Calculated properties

crystal, space group, system, functional, remark, result, lab value
β-SeSn, -, uniaxial strain ε = +2% along [001], rev-vdW-DF2, -, energy difference ΔE with respect to the unstrained lattice 1.735 meV atom⁻¹; uniaxial stress σ (positive in tension) 1.055 GPa, -
C6H12Cl2HgN4Se3, P-1, -, rVV10, doubtful: it relaxed to a cell whose proportions differ from the given one's by over 8%, atomic volume 13 A^3/atom, -
CuRhTi6, I4/mmm, -, PET-MAD-S 1.6 (machine-learned potential), -, incompressibility 119 GPa, -
CaPb2Te3, Immm, -, DFT-HSE06, -, calculated minimum direct band gap 1.895 eV, -
Bi2Ga7P2Sb3, R3m, at p = 6 GPa, DFT-r2SCAN, -, atomic volume 25 A^3/atom, -
ordered ZrS0.25Se1.5Te0.25, P3m1, -, r²SCAN+SOC, doubtful: it includes the strain energy of another functional's geometry, enthalpy of formation -1.5 eV per atom, -
Al5As3Se3, Pmm2, -, DFT-PBEsol, -, enthalpy of formation -0.6 eV per atom, -
Hf3S4Se4W, R3m, -, EV93, -, electronic DOS in a window of about ±0.4 eV centered on the Fermi energy 0.381 states/eV per atom, -
Ca2O7Ru2, Fd-3m, -, DFT-PBEsol, -, electronic DOS in a window of about ±0.4 eV centered on the Fermi energy 0.646 states/eV per atom, -
ordered YGa0.5Al0.5N2, C2/m, uniaxial strain ε = +1% along [010], DFT-PBEsol, -, atomic volume 12 A^3/atom, -
Fe2MnPd, Fm-3m, -, PBEsol+SOC, -, electronic DOS in a window of about ±0.2 eV centered on the Fermi energy 1.053 states/eV per atom; largest atomic spin magnetic moment 3.038 Bohr magnetons; largest single-atom μ_orb (magnitude) 0.068 Bohr magnetons, -
Br6CdNi2, P-31m, -, HLE16, -, calculated electronic band gap 1.2 eV, -
N2O3VZr4, R-3m, -, DFT-PBEsol, -, calculated electronic band gap 0.0 eV, -
C10HgMn2O10, P-1, at p = 1.5 GPa, rev-vdW-DF2, -, calculated electronic band gap 3.0 eV, -
HfTiGe2O8, Imm2, +0.75% biaxial strain in the (001) plane, DFT-PBEsol, -, calculated minimum direct band gap 1.544 eV, -
AlBNSb, P3m1, -, PET-MAD-S 1.6 (machine-learned potential), -, atomic volume 15 A^3/atom, -
B8 AlAs, -, uniaxial strain ε = +2% along [0001], HSEsol+SOC, -, electronic DOS in a window of about ±0.2 eV centered on the Fermi energy 0.167 states/eV per atom; average Fermi velocity 6.569 10⁵ m/s; uniaxial stress σ (positive in tension) 2.853 GPa, -
alpha-O4TeV, P21/c, (100)-plane biaxial strain: +1%, DFT-r2SCAN, -, net magnetic moment μ 0.2 μB/atom, -
Co2FeS4, C2/m, -, DFT-PBEsol, -, electronic DOS in a window of about ±0.2 eV centered on the Fermi energy 0.571 states/eV per atom; spin polarisation near the Fermi level -14.53 %; isotropic shear modulus μ (Hill approximation) 74.12 GPa; E_VRH 184.6 GPa; largest atomic spin magnetic moment 0.774 Bohr magnetons; Voigt-Reuss-Hill Poisson ratio ν_VRH 0.245, -
KSnTa2O6, Fm-3m, -, MACE-MPA-0 (machine-learned potential), -, incompressibility 172 GPa, -
TaAl, Pm-3m, -, DFT (LDA), -, electronic DOS in a window of about ±0.2 eV centered on the Fermi energy 0.910 states/eV per atom, -
As2Bi4Se3, P-3m1, "under uniaxial strain of +1.5% in the [1-100] direction, other dimensions fixed", rev-vdW-DF2, doubtful: the gap is so narrow that the bands may be crossed or inverted, calculated electronic band gap 0.1 eV, -
CuP2U, I4/mmm, -, DFT (LDA), -, electronic DOS in a window of about ±0.2 eV centered on the Fermi energy 1.383 states/eV per atom; spin polarisation near the Fermi level 53.08 %; largest atomic spin magnetic moment 1.145 Bohr magnetons, -
ordered CaSi0.25Ge0.75, Cm, at the lattice parameters of Sr4SiGe3, DFT-r2SCAN, -, mean nearest-neighbour distance 2.932 angstrom; average of the 15 shortest interatomic distances from the Ca site 3.689 angstrom, -
AgAlCo2Cu4, Pmm2, -, DFT-r2SCAN, -, net magnetic moment μ 0.4 μB/atom, -
Mn3Ir, Pm-3n, -, DFT-r2SCAN, not the ground state, volumetric mass density 9.837 g/cm^3; mean nearest-neighbour distance 2.543 angstrom; cell parameter a 4.940 angstrom; average of the 14 shortest interatomic distances from the Mn site 2.870 angstrom, "Mn3Ir (L12 (AuCu3 type), Pm-3m): density = 11070 kg/m³"
FeSi2Ti2, Immm, +1.5% [001]/[010] shear strain, DFT-HSE06, -, calculated electronic band gap 0.0 eV, -
AuCuZn4, C2/m, -, DFT-PBEsol, -, softest optical mode frequency at q = 0 (negative if unstable) 85.55 1/cm, -
Ag3FrS2, P-3m1, -, vdW-DF2, doubtful: it relaxed to a cell whose proportions differ from the given one's by over 8%, softest optical mode frequency at q = 0 (negative if unstable) 39.85 1/cm, -
ordered PbCdS0.5Se1.5, Cm, -, DFT-HSE06, -, shortest center-to-vertex distance in the S coordination polyhedron 2.789 angstrom; maximum first-shell bond length around sulfur 2.991 angstrom, -
Ag2BiScSe4, Amm2, -, DFT-r2SCAN, -, onset energy of strong light absorption (abs. coeff. 10/μm) 1.984 eV; reflectance (589 nm) 34.59 %; refractive index at 589 nm 3.725; optical extinction coefficient at a wavelength of 589 nm 0.672; refractive index at 193 nm 1.512; optical extinction coefficient at a wavelength of 193 nm 1.588, -
YAg2Pb2, I4/mmm, -, DFT-PBEsol, -, second-order elastic constant C33 93.82 GPa; second-order elastic constant C44 10.45 GPa; Voigt-Reuss-Hill Poisson ratio ν_VRH 0.420; longitudinal acoustic velocity (polycrystalline average) 2.884 km s⁻¹; shear sound speed (polycrystalline) 1.072 km s⁻¹; Debye temperature from elastic constants 124.9 K, -